amorphous InGaZnO4, O atom (bonded to 3 Ga; 3.96 Å from the defect) at an O vacancy (charge 0; the missing O was bonded to 1 In and 2 Zn; nearest metals Zn at 1.9 Å, In at 1.9 Å, Zn at 2.3 Å, Ga at 2.8 Å and Ga at 3.0 Å) | r²SCAN (remark: such values missed their lab check; a learned potential made the glass) | ¹⁷O quadrupolar coupling constant C_Q 5.29 MHz | electric field gradient asymmetry parameter 0.28